We ran r2SCAN meta-GGA on KTlSe₂ (space group #166) and found that its energy of formation is -0.7 eV per atom. We ran r2SCAN meta-GGA on scheelite-type BaMoO₄ (space group #88) and found that its energy of formation is -2.8 eV per atom. Experiment gives BaMoO4 (I41/a) a formation enthalpy of -373.8 kcal/mol (298 K). We ran r2SCAN+rVV10 on half-Heusler LiMgSb and found that its energy of formation is -0.7 eV per atom. We ran r2SCAN meta-GGA on Hf₂AuH₂ (space group #139) and found that its energy of formation is -0.5 eV per atom.